Task: estimate the PBEsol result for Si: the Si(001) surface with 1 Ge and 2 Si added, structure 4d9f92.
Answer: net change in energy since the start -0.26 eV